Q: What does r2SCAN meta-GGA give for VCo3Be2 (P-3m1)?
A: The shear modulus is 123 GPa and the E is 305 GPa.

Q: What does r2SCAN meta-GGA give for ZrSnGe (I41/amd)?
A: The magnetic moment per atom is 0.00 μ_B/atom.

Task: estimate the r2SCAN meta-GGA result for ScAlTiO5 (Pnma).
Answer: formation energy from the elements -3.45 eV per atom

Task: estimate the r2SCAN+rVV10 result for the (110) surface of Tl2In2Se3 (P21/c).
Answer: surface energy per unit area 0.45 J/m^2

Task: estimate the r2SCAN meta-GGA result for TcAg2Zn (P-31m).
Answer: ρ 10.08 g cm⁻³, ΔE vs. competing phases 39 meV atom⁻¹, cohesion energy 3.38 eV per atom and DOS(E_F) 0.36 per eV per atom

Q: What does r2SCAN meta-GGA give for Y2Si (Pnma)?
A: The cell volume per atom is 25.5 A^3/atom.

Q: What does r2SCAN meta-GGA give for Ba3V4Ag3 (C2/m)?
A: The cell volume per atom is 27.1 A^3/atom.

Q: What does r2SCAN meta-GGA give for Cr2GaGe (Cmmm)?
A: The magnetic moment per atom is 0.06 μ_B/atom.

Task: estimate the r2SCAN meta-GGA result for Ca3Zn2O5 (Pmn21).
Answer: magnetic moment per atom 0.00 μ_B/atom

Q: What does r2SCAN+rVV10 give for Cs3SmSb2 (Ibam)?
A: The ρ is 4.35 g cm⁻³ and the ΔE vs. competing phases is 36 meV atom⁻¹.

Q: What does r2SCAN meta-GGA give for MnAlO3 (Pnma)?
A: The ρ is 4.44 g cm⁻³, the ΔE vs. competing phases is 48 meV atom⁻¹ and the cohesion energy is 5.71 eV per atom.

Q: What does PBEsol+DMFT at 600 K with U = 6.5 eV and a fixed double counting give for TiPdSb (F-43m) (u: 6.5, double counting: fixed, bands: pbesol, kelvin: 600)?
A: The DMFT magnetic-ion character of the band-edge states (lesser of the two edge values, 0 if there is no gap or a broad band defines it) is 0.00 %.

Task: estimate the r2SCAN meta-GGA result for Cu4ZnO3 (C2).
Answer: formation energy from the elements -0.67 eV per atom

Task: estimate the r2SCAN meta-GGA result for Ti4MnIn2Al(111) (P4/mmm).
Answer: WF 4.09 eV

Q: What does r2SCAN meta-GGA give for MgFeCo2 (R3m)?
A: The magnetic moment per atom is 1.49 μ_B/atom.

Task: estimate the r2SCAN meta-GGA result for wurtzite AlAs (P63mc).
Answer: ρ 3.70 g cm⁻³, ΔE vs. competing phases 6 meV atom⁻¹ and cohesion energy 3.85 eV per atom
In the lab, AlAs (F-43m) shows a density of 3.72 g/cm³. In the lab, AlAs (zincblende, F-43m) shows a cohesive energy of 774 kJ/mol (heat of atomization at 298 K, from thermochemical data).

Q: What does r2SCAN+U give for Tm4FeVO10 (P1)?
A: The formation energy from the elements is -3.36 eV per atom.

Task: estimate the r2SCAN meta-GGA result for Sr3Co2Ni4P6 (Immm).
Answer: bulk modulus B_0 84 GPa

Task: estimate the HSE06 hybrid DFT result for Be6ZnC2N2 (R-3m).
Answer: calculated min. direct gap 3.84 eV

Q: What does r2SCAN meta-GGA give for PdVSe4 (P-3m1)?
A: The bulk modulus B_0 is 36 GPa.

Q: What does r2SCAN meta-GGA give for Y2PtO5 (C2/m) (spin-paired calculation)?
A: The formation energy from the elements is -2.71 eV per atom.

Q: What does GGA-PBEsol give for Sc2Fe3Ru (P63/mmc) (remark: the magnetic order is undecided)?
A: The largest site-resolved magnetic moment is 1.44 μB, the saturation magnetic polarisation J_s is 0.00 T, the absolute DOS spin polarization at E_F is 0.00 % and the FM stabilisation energy against the most favourable competing order is -1 meV per magnetic atom.

Task: estimate the r2SCAN meta-GGA result for Ge2MoO7 (I212121).
Answer: magnetic moment per atom 0.00 μ_B/atom

Q: What does r2SCAN meta-GGA give for Sr4CaSi2 (C2/c)?
A: The cell volume per atom is 36.3 A^3/atom.

Task: estimate the r2SCAN meta-GGA result for MnSb2 (Pa-3).
Answer: formation energy from the elements -0.08 eV per atom

Q: What does r2SCAN+U give for FeIn2AlO6 (P-6m2) (remark: the magnetic order is undecided)?
A: The magnetic moment per atom is 0.17 μ_B/atom.

Task: estimate the r2SCAN+rVV10 result for In3Ga2Sb5 (I-4m2).
Answer: formation energy from the elements -0.19 eV per atom

Task: estimate the r2SCAN+rVV10 result for Be2TeSe (P4/nmm).
Answer: magnetic moment per atom 0.00 μ_B/atom

Q: What does r2SCAN meta-GGA give for Mn4FeCo7Zn8 (P1)?
A: The ρ is 7.92 g cm⁻³, the ΔE vs. competing phases is 55 meV atom⁻¹, the cohesion energy is 3.21 eV per atom and the DOS(E_F) is 0.45 per eV per atom.

Task: estimate the r2SCAN meta-GGA result for ScNiSb (F-43m).
Answer: magnetic moment per atom 0.00 μ_B/atom

Task: estimate the r2SCAN meta-GGA result for Y2CoTi2N5 (R-3m) (remark: the magnetic order is undecided).
Answer: largest site-resolved magnetic moment 1.82 μB, saturation magnetic polarisation J_s 0.19 T, absolute DOS spin polarization at E_F 70 % and FM stabilisation energy against the most favourable competing order 1 meV per magnetic atom

Q: What does r2SCAN+DMFT at 600 K, paramagnetic give for Nb13V2O15 (P4/mmm) (double counting: following, bands: r2scan, kelvin: 600)?
A: The PM-state E_gap (DMFT) is 0.0 eV, the local magnetic moment at long times in dynamical mean-field theory is 1.81 μB and the instantaneous local moment from dynamical mean-field theory is 2.35 μB.